{"compound": "MnFePd3Ni3", "space_group": "Pmmm", "method": "WC", "N(E) within ~0.2 eV of E_F [states/eV per atom]": 0.664, "spin polarisation in the vicinity of the Fermi level [%]": -42.42, "max. atomic spin moment m_s [μ_B]": 3.828}
{"compound": "NiSi (nickel monosilicide)", "space_group": "P6_3/mmc", "method": "DFT (PBE)", "N(E) within ~0.2 eV of E_F [states/eV per atom]": 0.500, "mean Fermi velocity ⟨v_F⟩ [10⁵ m/s]": 6.835, "relative energy E_rel (reference: Pnma structure) [meV per atom]": 480.1}
{"compound": "MoZrC2", "space_group": "P4/mmm", "system": "(001) plane strained biaxially by -0.75%", "method": "DFT (LDA)", "N(E) within ~0.2 eV of E_F [states/eV per atom]": 0.428, "mean Fermi velocity ⟨v_F⟩ [10⁵ m/s]": 6.203}
{"compound": "NbZrN2", "space_group": "P-6m2", "system": "(0001) plane strained biaxially by -1.5%", "method": "DFT (LDA)", "N(E) within ~0.2 eV of E_F [states/eV per atom]": 0.326, "mean Fermi velocity ⟨v_F⟩ [10⁵ m/s]": 4.586, "E_strain [meV per atom]": 10.93, "mean in-plane normal stress in the tension-positive convention [GPa]": -10.61}